YSc2GaO [Cmcm] | DFT-LDA (remark: doubtful: it includes the strain energy of another functional's geometry) | mixing energy relative to Y$_3$GaO and Sc$_3$GaO in the Cmcm structure 38.81 meV/atom